Simulation summary

compound; symmetry; theory; result
K2RhN2; P-3m1; r²SCAN; "imaginary part of the dielectric constant due to interband transitions at 3 eV 2.8; imaginary part of the dielectric constant due to interband transitions at 5 eV 1.6"
Sr2MgIr; R3m; r2SCAN+rVV10; "imaginary part of the dielectric constant due to interband transitions at 0.5 eV 14; imaginary part of the dielectric constant due to interband transitions at 0.75 eV 24; imaginary part of the dielectric constant due to interband transitions at 1 eV 21; imaginary part of the dielectric constant due to interband transitions at 1.25 eV 16; imaginary part of the dielectric constant due to interband transitions at 1.5 eV 14; imaginary part of the dielectric constant due to interband transitions at 2 eV 12"
Sr2MgIn7; P-4m2; r²SCAN; "imaginary part of the dielectric constant due to interband transitions at 3 eV 17; imaginary part of the dielectric constant due to interband transitions at 5 eV 3.4"
Ca3YHf2As6; C2/m; r²SCAN; "imaginary part of the dielectric constant due to interband transitions at 0.5 eV 13; imaginary part of the dielectric constant due to interband transitions at 0.75 eV 12; imaginary part of the dielectric constant due to interband transitions at 1 eV 6.3; imaginary part of the dielectric constant due to interband transitions at 1.25 eV 7.6; imaginary part of the dielectric constant due to interband transitions at 1.5 eV 14; imaginary part of the dielectric constant due to interband transitions at 2 eV 12"
HoNi4P2; P42/mnm; r²SCAN; "imaginary part of the dielectric constant due to interband transitions at 3 eV 9.8; imaginary part of the dielectric constant due to interband transitions at 5 eV 7.8"
Ba3ScTi2O9; P-3m1; r²SCAN; "imaginary part of the dielectric constant due to interband transitions at 0.5 eV 4.5; imaginary part of the dielectric constant due to interband transitions at 0.75 eV 1.2; imaginary part of the dielectric constant due to interband transitions at 1 eV 0.49; imaginary part of the dielectric constant due to interband transitions at 1.25 eV 0.10; imaginary part of the dielectric constant due to interband transitions at 1.5 eV 0.04; imaginary part of the dielectric constant due to interband transitions at 2 eV 0.07"
Hf2In4Ga; P4/mbm; r²SCAN; "imaginary part of the dielectric constant due to interband transitions at 0.5 eV 62; imaginary part of the dielectric constant due to interband transitions at 0.75 eV 40; imaginary part of the dielectric constant due to interband transitions at 1 eV 43; imaginary part of the dielectric constant due to interband transitions at 1.25 eV 32; imaginary part of the dielectric constant due to interband transitions at 1.5 eV 31; imaginary part of the dielectric constant due to interband transitions at 2 eV 21"
Sr5CaAu6; Immm; r²SCAN; "imaginary part of the dielectric constant due to interband transitions at 3 eV 7.5; imaginary part of the dielectric constant due to interband transitions at 5 eV 4.6"
Mg3Zn2As4; C2/m; r²SCAN; "imaginary part of the dielectric constant due to interband transitions at 3 eV 15; imaginary part of the dielectric constant due to interband transitions at 5 eV 14"
SmIrSb; Pnma; r²SCAN; "imaginary part of the dielectric constant due to interband transitions at 0.5 eV 42; imaginary part of the dielectric constant due to interband transitions at 0.75 eV 25; imaginary part of the dielectric constant due to interband transitions at 1 eV 21; imaginary part of the dielectric constant due to interband transitions at 1.25 eV 16; imaginary part of the dielectric constant due to interband transitions at 1.5 eV 15; imaginary part of the dielectric constant due to interband transitions at 2 eV 12"
CuAu3Zn; C2/c; r²SCAN; "imaginary part of the dielectric constant due to interband transitions at 0.5 eV 51; imaginary part of the dielectric constant due to interband transitions at 0.75 eV 33; imaginary part of the dielectric constant due to interband transitions at 1 eV 21; imaginary part of the dielectric constant due to interband transitions at 1.25 eV 11; imaginary part of the dielectric constant due to interband transitions at 1.5 eV 5.4; imaginary part of the dielectric constant due to interband transitions at 2 eV 3.0"
Y2Pt2Si; C2/c; r²SCAN; "imaginary part of the dielectric constant due to interband transitions at 0.5 eV 75; imaginary part of the dielectric constant due to interband transitions at 0.75 eV 59; imaginary part of the dielectric constant due to interband transitions at 1 eV 38; imaginary part of the dielectric constant due to interband transitions at 1.25 eV 22; imaginary part of the dielectric constant due to interband transitions at 1.5 eV 16; imaginary part of the dielectric constant due to interband transitions at 2 eV 13"
Zr5BSb3; P63/mcm; r²SCAN; "imaginary part of the dielectric constant due to interband transitions at 0.5 eV 73; imaginary part of the dielectric constant due to interband transitions at 0.75 eV 49; imaginary part of the dielectric constant due to interband transitions at 1 eV 41; imaginary part of the dielectric constant due to interband transitions at 1.25 eV 27; imaginary part of the dielectric constant due to interband transitions at 1.5 eV 23; imaginary part of the dielectric constant due to interband transitions at 2 eV 20"
VMoP; Pnma; r²SCAN; "imaginary part of the dielectric constant due to interband transitions at 3 eV 18; imaginary part of the dielectric constant due to interband transitions at 5 eV 8.3"
YNi4P3; P4/mmm; r²SCAN; "imaginary part of the dielectric constant due to interband transitions at 3 eV 12; imaginary part of the dielectric constant due to interband transitions at 5 eV 8.9"
Y3Ga3Ge2; Cmcm; r²SCAN; "imaginary part of the dielectric constant due to interband transitions at 0.5 eV 47; imaginary part of the dielectric constant due to interband transitions at 0.75 eV 39; imaginary part of the dielectric constant due to interband transitions at 1 eV 33; imaginary part of the dielectric constant due to interband transitions at 1.25 eV 22; imaginary part of the dielectric constant due to interband transitions at 1.5 eV 21; imaginary part of the dielectric constant due to interband transitions at 2 eV 21"